Simulation summary

[HSE06-D3(BJ)//r2SCAN+rVV10] amorphous HfO2 surface with an OH density of 6.7 nm⁻², reaction O-H* + Mo(NtBu)2(NMe2)2 → O-Mo(NtBu)2(NMe2)* + HNMe2 (Mo(NtBu)2(NMe2)2 = bis(tert-butylimido)bis(dimethylamido)molybdenum), slab cell with a surface area of 2.39 nm² (remark: r2SCAN+rVV10 missed its lab check on barriers; one patch of a glass that a learned potential made): activation energy E_a referenced to the adsorbed state = 0.28 eV, apparent barrier (transition state vs. separated reactants) = -1.53 eV